{"compound": "NiF3(0001) surface", "space_group": "R-3, #148", "system": "outermost layer half a plane of Ni, subsurface 3 F", "method": "r²SCAN+U", "remark": "The electron affinity lies outside the usual range, so it may be wrong", "atom-projected moment m of the Ni atoms closest to the surface [μB]": 1.72}
{"compound": "Cu2MnGaS4(001) surface", "space_group": "I-42m, #121", "system": "outermost layer half a plane of Cu, subsurface 2 S", "method": "r²SCAN", "atom-projected moment m of the Mn atoms closest to the surface [μB]": 3.95}
{"compound": "Ni3Ga(111) surface", "space_group": "Pm-3m, #221", "system": "outermost layer Ni3Ga, subsurface Ni3Ga", "method": "r²SCAN", "atom-projected moment m of the Ni atoms closest to the surface [μB]": 0.47}
{"compound": "MgIr2O6(001) surface", "space_group": "P4_2/mnm, #136", "system": "outermost layer half a plane of MgO2, subsurface IrO2", "method": "r²SCAN", "atom-projected moment m of the Ir atoms closest to the surface [μB]": 0.26}